Simulation summary

| Compound | System | Functional | Remark | Result |
|---|---|---|---|---|
| atomic C on the Si-terminated tetragonal WSi2(112) surface | 1.2 C atoms/nm², most stable site | rev-vdW-DF2 | this method missed its lab check on pure metals | adsorption energy (C taken from gaseous CH4 minus 2 H2, negative if exothermic) 2.13 eV |
| Mo(PF2)(PF3)3 adsorbed on the Mo(110) surface | - | rev-vdW-DF2 | - | net Bader charge on the adsorbate -1.19 e; work function change on adsorption (one adsorbate per 1.75 nm²) 0.52 eV; highest harmonic wavenumber of the adsorbate 837 cm-1 |
| H at the Cu/rock-salt TaN coincidence interface (Cu(111) ∥ TaN(111), Ta-terminated) | one solute per 0.72 nm² of interface, lattice-matched at 13:9 surface cells with a 13.9° twist, mismatch strain of -2.3% and -2.3% taken up by TaN | DFT-r2SCAN | this method missed its lab check; an idealized interface, with no sites tried inside the TaN; the partner has distorted; the conductor would break within itself first | Rice-Wang change in the work of separation per solute atom (negative if embrittling) (solute on the TaN fracture surface) -1.21 eV; change in the work of separation per area (solute on the TaN fracture surface) -0.27 J/m² |
| Ru(0001), with a quarter layer of O in hcp hollows (2×2) | Si atom (in H4NSi3; bonded to H and N, and to O and 2 Ru of the surface; one of 2 alike) of reacted trisilylamine (split into H4NSi3 (on O and Ru) and 5 × H (on Ru)), coverage 0.99 per nm² | RPBE ΔSCF on r²SCAN+rVV10 geometries | not checked against measurements; other products may be lower | core-level Si 2p3/2 binding-energy shift (relative to Si bonded to 3 H and N in gaseous SiH3(NSi2H6), after adding the adsorbate-free surface's work function) -1.12 eV |
| Pt substituting for Pd in freestanding pentagonal-structured monolayer PdS2 | - | DFT-HSE06 | a hybrid suits the metal reservoir poorly; a lower bound, as the guest's own compounds aren't counted; not checked against measurements | formation energy when neutral (S-rich, with Pt from fcc Pt) -1.44 eV; formation energy when neutral (Pd-rich, with Pt from fcc Pt) -0.15 eV |
| near-interfacial nitrogen vacancy in the Si2N2O/Si(001) system | z = 1.7 Å into a-Si2N2O (z = 0 at interface 2), bonding neighbors: 3 Si | HISS | one site in one model; a nearby site is lower; a lower state of another sort isn't counted; the same calculation in HSE06 missed its lab check | effective correlation energy U (charge 0) 0.51 eV |
| amorphous InGaZnO4 (cooled at 270 K/ps) | Zn atom (bonded to 4 O; 3.95 Å from the defect) at an O vacancy (charge 0; the missing O was bonded to 2 In and 2 Zn; nearest metals Zn at 1.7 Å, In at 1.9 Å, In at 2.1 Å, Zn at 2.6 Å and Zn at 3.2 Å) | DFT-r2SCAN | not checked against measurements; a learned potential made the glass; with the core hole its sign may differ | initial-state Zn 1s binding-energy shift (relative to its element's mean in the defect-free film) 0.20 eV; initial-state Zn 1s binding-energy shift (relative to the same atom without the defect) 0.04 eV |
| a 5-layer stack of WS2 in AbA CaC AbA BcB CbC stacking | sites lettered from the bottom, anions in capitals | rev-vdW-DF2 with spin-orbit coupling | not checked against measurements | valence band maximum relative to the vacuum above (at Γ) -5.400 eV; share of the valence band maximum on layer 1 from the bottom 2 %; share of the valence band maximum on layer 2 from the bottom 12 %; share of the valence band maximum on layer 3 from the bottom 34 %; share of the valence band maximum on layer 4 from the bottom 41 %; share of the valence band maximum on layer 5 from the bottom 11 % |